DFT results

crystal & case & functional & remark & defect transition level (+2/0) above EV of SnO [eV] \\
\hline
V_O near the amorphous-Al₂O₃/SnO(001) interface & at a depth of 6.1 Å in amorphous Al₂O₃ from interface 2, 3-fold coordinated by Al & HISS & one site in one model; one charge is only metastable; not converged with the cell's size; a lower structure may be missing; the same calculation in HSE06 missed its lab check & 0.80 \\